Calculated properties

- monoclinic ordered Sn₀.₅Ge₀.₂₅Si₀.₂₅O₂ (space group No. 12): rigid-ion Morse (force field) volume 10 Å³ per atom
- Au2ZnSnO4 (space group P-3m1): DFT-PBE volume 15 Å³ per atom